## As2Ba2CoMn2O2 (I4/mmm)
DFT (r2SCAN) results
E_f: -1.43 eV atom⁻¹

## F6HgW (R-3)
hybrid DFT (HSE06) results
computed direct gap Eg^dir: 1.65 eV

## BaCdO8S2 (R-3m)
hybrid DFT (HSE06) results
mean atomic volume: 13.1 Å³ per atom

## Br6LiRb2Rh (P-3m1)
r²SCAN+rVV10 results
mean atomic volume: 28.8 Å³ per atom